First-principles data

* triclinic SnGeS3Se in P1: PBEsol+D3(BJ) (remark: doubtful: it includes the strain energy of another functional's geometry) enthalpy of mixing ΔH_mix from the C2 end members Sn2S3Se and Ge2S3Se -3.671 meV/atom